First-principles data

r2SCAN run on Cu4NiSi2S7 (space group P1), neutral Cu vacancy, site 1a at 0.42 0.85 0.3, Cu-rich finished: energy of formation with atoms fixed at their unrelaxed positions = 0.69 eV
HSE06 run on fluorite-type CaF2 (space group #225), interstitial arsenic diffusion, charge state -1 finished: migration barrier within the (1 1 1) plane = 0.17 eV
r2SCAN run on PtAu (space group P-3m1) finished: average volume per atom = 16.4 A^3/atom
HSE06 run on diamond cubic Si (space group Fd-3m), N on Si's site next to S on Si's site finished: (+/0) defect level above the top of the valence band = 1.05 eV, donor ionization energy (+/0) = 0.09 eV
r2SCAN run on NaPr2OsO6 (space group #14), (010) surface, outermost layer O, subsurface O and Pr (remark: 4f moments left out) finished: sphere-integrated magnetisation of the outermost osmium atoms = 1.15 μB
r2SCAN run on hexagonal GaN, phosphorus–magnesium complex (PN–MgGa) (remark: Mg_Ga–P_N can rearrange into a lower defect) finished: metastable (2+/+) defect level above the top of the valence band = -0.47 eV, metastable (+/0) defect level above the top of the valence band = -0.05 eV
r2SCAN+rVV10 with HSE06 band edges run on W3Te2Se4 (space group #187), tellurium on the tungsten site (TeW), Wyckoff 1a (0, 0, 0), at the chemical potential limit that most favors the defect (remark: further charges may be stable) finished: formation energy for EF in the middle of the band gap = 3.99 eV
r2SCAN with HSE06 band edges run on NaY(PO4)F (space group #12), vacancy on the fluorine sublattice (VF) (remark: further charges may be stable) finished: emission linewidth at 300 K for hole capture by the 0 charge state = 0.76 eV
r2SCAN+U run on Na2CoGeO4 (space group Pc), (010) surface, ending in O over NaCo, O and O finished: change in distance of the outermost O atoms from the slab midplane on relaxation = -0.07 Å
r2SCAN+rVV10 run on BaSb2F8 (space group C2/m), (100) surface, ending in F over Sb, from the bulk band edges finished: E_vac − E_VBM = 7.72 eV
r2SCAN+rVV10 with HSE06 band edges run on CuAu-ordered GaSb0.5As0.5, vacancy on the arsenic sublattice (VAs) finished: no-phonon line energy for hole trapping by the defect in charge state 0 = 0.38 eV, Franck-Condon shift dFC for capture of a hole by a center of charge 0 = 0.38 eV, avg. phonon energy (h⁺ capture at q = 0) = 9 meV, lower bound on the Huang–Rhys factor S for hole capture in charge state 0 = 42.3, classical barrier ΔEb for non-radiative hole capture in the 0 charge state = 0.00 eV
r2SCAN run on MnFe4SiB2 (space group I4/mcm), (110) surface, ending in 2 Fe over Mn2Si2 finished: electron work function = 4.46 eV
r2SCAN+rVV10 run on AgSeS2O8 (space group #12) finished: ΔHf = -0.95 eV/atom
r2SCAN+rVV10 with HSE06 band edges run on Bi2TeS2 (space group R3m), Bi vacancy, site 3a at 0 0 0.21, in the growth that favours it most (remark: further charges may be stable) finished: energy of formation for net charge +3 with the electron chemical potential at the VBM = 0.85 eV, energy of formation for net charge +2 with the electron chemical potential at the VBM = 1.03 eV, energy of formation for net charge +1 with the electron chemical potential at the VBM = 1.16 eV, energy of formation for net charge -1 with the electron chemical potential at the VBM = 2.54 eV, energy of formation for net charge -3 with the electron chemical potential at the VBM = 3.22 eV
HSE06 run on chalcopyrite CdSiP2, phosphorus self-interstitial (P_{i}) finished: (2+/+) defect level above the top of the valence band = 0.18 eV, (2+/+) defect level below the bottom of the conduction band = 1.83 eV, (+/0) defect level above the top of the valence band = 0.92 eV, donor ionization energy (+/0) = 1.09 eV, acceptor ionization energy (0/-) = 1.42 eV, (0/-) defect level below the bottom of the conduction band = 0.59 eV
r2SCAN with HSE06 band edges run on ordered In0.25Ga0.75N (space group #8), carbon dopant on a nitrogen site (CN), 2a position, fractional coordinates 0.69, 0, 0.69, equilibrated with the crystal's decomposition phases (remark: further charges may be stable) finished: formation energy for EF in the middle of the band gap = 2.91 eV
r2SCAN run on Sc3SiSe2 (space group #15), (131) surface, outermost layer Sc3SiSe2, subsurface Sc3SiSe2 finished: mean tensile surface stress (τ11 + τ22)/2 = 1.6 N/m
r2SCAN with HSE06 band edges run on Ca3SbBO3 (space group #194), carbon dopant on an antimony site (CSb) finished: (2+/+) defect level above the top of the valence band = 0.03 eV, (2+/+) defect level below the bottom of the conduction band = 2.87 eV, (+/0) defect level above the top of the valence band = 0.72 eV, donor ionization energy (+/0) = 2.18 eV, acceptor ionization energy (0/-) = 1.33 eV, (0/-) defect level below the bottom of the conduction band = 1.57 eV
HSE06 run on NdN (space group Fm-3m), (311) surface, ending in half a plane of Nd over N, from the bulk band edges (remark: 4f levels left out) finished: E_vac − E_VBM = 2.66 eV
r2SCAN+rVV10 with HSE06 band edges run on W2SeS3 (space group Pm), interstitial S, in the growth that favours it most finished: formation energy for EF in the middle of the band gap = 3.42 eV
r2SCAN with HSE06 band edges run on AuGeAs (space group #5), tellurium dopant on an arsenic site (TeAs), under the most favorable growth conditions for the defect finished: formation energy for EF in the middle of the band gap = 0.46 eV
r2SCAN run on ZrFe4Al8 (space group #139), (101) surface, outermost layer Al, subsurface Al and Fe2Al2 finished: electron work function = 4.22 eV
HSE06 run on Hf3O3N2 (space group Cm), interstitial H (remark: further charges may be stable) finished: (+/-) defect level above the top of the valence band = 2.96 eV, (+/-) defect level below the bottom of the conduction band = 1.47 eV
r2SCAN run on InxMo1−xN (x = 0.625) (space group #186), random alloy (remark: The cell didn't keep the structure that is given, since its atoms moved up to 1.7 Å from their sites and it was strained by 5%, so its values are those of a distorted form) finished: mean abs. μ_spin in Mo spheres = 0.17 μB